SiH3Cl on the 2×1 reconstructed Si(100) surface terminated by one Cl per dimer atom, coverage 0.85 × 10¹⁴ cm⁻², molecular state | r2SCAN+rVV10 | shortest nonbonded distance from adsorbate Si to surface Cl 3.65 Å | largest change in Si-Cl bond length on adsorption 0.006 Å | largest change in Si-H bond length on adsorption 0.001 Å
SiHCl3 on Cl-terminated Si0.5Ge0.5(100)-(2×1), with one Cl per dimer atom, coverage 0.82 × 10¹⁴ cm⁻², molecular state | r2SCAN+rVV10 (remark: one random arrangement of the alloy) | shortest nonbonded distance from adsorbate Si to surface Cl 3.68 Å | largest change in Si-Cl bond length on adsorption 0.003 Å | largest change in Si-H bond length on adsorption -0.003 Å